First-principles data

Ca2Y3H13 in C2/m, element: H, temperature: 600, vacancies: 2 | PET-MAD, by classical dynamics | log10 of the H tracer diffusion coefficient (or its upper bound) at 600 K with 2% H vacancies, from MD with a universal interatomic potential -5.94 cm²/s | log₁₀ H-ion conductivity (or upper bound) at 600 K with 2% H vacancies from MD with a universal interatomic potential -0.40 S/cm | Ea for H diffusion (2% H-site vacancies, uMLIP-MD) 0.44 eV